First-principles data

formula  case  method  remark  result
a-SiO2 (4.1 OH/nm²)  reaction O-H* + Mo(NtBu)2(NMe2)2 → O-Mo(NtBu)(NHtBu)(NMe2)2* (Mo(NtBu)2(NMe2)2 = bis(tert-butylimido)bis(dimethylamido)molybdenum), supercell area of 1.45 nm²  r2SCAN+rVV10  this method missed its lab check on barriers; a lower path may exist; one patch of a glass that a learned potential made; the reference surface relaxed to a lower form; the slab has a lower form  transition-state energy (relative to the separated reactants) -1.30 eV
amorphous Si3N4 with 4.3 NH2 and 4.3 NH per nm²  reaction [C5H7O2]* + TiCl4 → Cl* + [C5H7O2]TiCl3 at a full inhibitor layer of acetylacetone (enol) (bound by Hacac + NH2* → C5H7O2* + NH3; 3.4 per nm²), 1.16 nm² cell  r2SCAN+rVV10  not checked against measurements; a higher saddle may lie on the way; its edge-sharing tetrahedra may be unusually reactive; one patch of a glass that a learned potential made; the slab has a lower form  transition-state energy (relative to the separated reactants) 2.43 eV; activation barrier (from the adsorbed state) 3.51 eV
clean W(110)  reaction HfCl4 → HfCl3* + Cl* at a full inhibitor layer of N,N-dimethylaniline (bound by PhNMe2 → C8H10N* + ½ H2; 2.0 per nm²), supercell area of 1.48 nm²  rev-vdW-DF2//r2SCAN+rVV10  not checked against measurements  transition-state energy (relative to the separated reactants) -0.68 eV; activation barrier (from the adsorbed state) 0.17 eV; shift of the transition-state energy by the inhibitor (inhibited less uninhibited surface, each at its best site) 1.93 eV; reaction energy (from the separated reactants to the adsorbed products) -0.74 eV
amorphous Al2O3 with 7.2 OH per nm²  reaction Ru(tmm)(CO)3 → Ru(tmm)(CO)2* + CO (Ru(tmm)(CO)3 = tricarbonyl(trimethylenemethane)ruthenium) at a full inhibitor layer of butylphosphonic acid (bound by BuPO3H2 + OH* → PC4H10O3* + H2O; 5.4 per nm²), less one molecule per cell,, 1.11 nm² cell  rev-vdW-DF2//r2SCAN+rVV10  not checked against measurements; a structure isn't fully relaxed; from a constrained structure, not a true saddle; one patch of a glass that a learned potential made; other bonds change too; the reference layer relaxed to a lower form; the slab has a lower form  transition-state energy (relative to the separated reactants) 5.99 eV; activation barrier (from the adsorbed state) 6.52 eV; shift of the transition-state energy by the inhibitor (inhibited less uninhibited surface, each at its best site) 5.11 eV